DFT results

crystal	symmetry	system	functional	density of states N(E) averaged over approximately E$_F$ ± 0.4 eV [states/eV per atom]	spin polarization around the Fermi energy [%]	total magnetic moment per cell [μB]	largest atomic spin magnetic moment [μB]
ZnPd$_2$Pt$_5$	Pbam	substitutional Mn impurity at the Pt site (site 3 of 3), Mn doping level: 10%	DFT-PBEsol	0.959	5.86	4.468	3.710